First-principles data

AlF₃ (amorphous), reaction Al* + 3 F* + 2 HNMe2(g) → Al vacancy + AlF(NMe2)2(g) + 2 HF(g) at a top Al atom (originally bonded to 5 F), 1.39 nm² surface cell by HSE06-D3(BJ)//r²SCAN+rVV10 (remark: r2SCAN+rVV10 missed its lab check on which materials etch; one site of one small amorphous model) → energy change of the overall reaction per etched atom 5.81 eV